Simulation summary

amorphous ZrO2, Nb on Zr's site, mean over sites by DFT-HSE06 (remark: this method missed its lab check; a learned potential made the glass; only 1 of 6 sites gave a value) -> vertical level above valence band (charge 0 to -1) 4.90 eV, vertical level below conduction band (charge 0 to -1) 0.34 eV
amorphous Si3N4, Ag on Si's site, mean over sites by DFT-HSE06 (remark: this method missed its lab check in oxides; a learned potential made the glass) -> vertical level above valence band (charge -3 to -2) 1.83 eV, vertical level below conduction band (charge -3 to -2) 2.44 eV
amorphous O<sub>0.6667</sub>Si<sub>0.3333</sub>, Cl-for-O substitution, site-averaged by DFT-HSE06 (remark: this method missed its lab check; a learned potential made the glass; HSE06 spreads holes too much in silica; only 3 of 6 sites gave a value) -> vertical level above valence band (charge 0 to +1) 2.17 eV, vertical level below conduction band (charge 0 to +1) 5.34 eV, vertical level above valence band (charge 0 to -1) 7.44 eV, vertical level below conduction band (charge 0 to -1) 0.07 eV